Computed values

formula & theory & remark & thermochemical threshold E_th(0 K) [eV] \\
\hline
gas-phase dissociative ionization e⁻ + YCl2(OtBu) → YCl2 + OtBu⁺ (rearranged) + 2 e⁻ & B2GP-PLYP-D3(BJ)//ωB97X-D3(BJ) & not checked against measurements & 11.02 \\
dissociative ionization of gaseous BCl2(NiPr2) into BCl(NiPr2) + Cl⁺ + 2 e⁻ by electron impact & r²SCAN-D4//ωB97X-D3(BJ) & not checked against measurements & 17.91 \\